Calculated properties

With r2SCAN+D3(BJ), we obtain for C4H8N3O4As [P1] (at 0.5 GPa) (remark: doubtful) a hole mass (harmonic mean over directions) of 5.270 m_e.

With DFT-r2SCAN, we obtain for R-niobium pentoxide (+1.5% biaxial strain in the (100) plane, other dimensions held) a hole mass (harmonic mean over directions) of 2.000 m_e.